DFT results

| Crystal | Case | Method | Remark | net Bader charge of the selenium atom under attack [e] | Bader charge of the leaving selenium [e] | Bader effective charge of the F atom originating from the molecule [e] | Bader charge on the transferred H atom [e] |
|---|---|---|---|---|---|---|---|
| As2Se3 in non-crystalline form | reaction Se-Se + HF → Se-F + H-Se of one molecule with one Se-Se bond, at one 2.35 Å bond picked for a low transition state, for a low product and as typical, with the attacked Se bonded to 1 Se and 1 As, and the leaving Se to 1 Se and 1 As at an angle of 101° to the bond, with the molecule beside it, before it reacts | r2SCAN+rVV10 | a learned potential made the glass | -0.21 | -0.21 | -0.79 | 0.72 |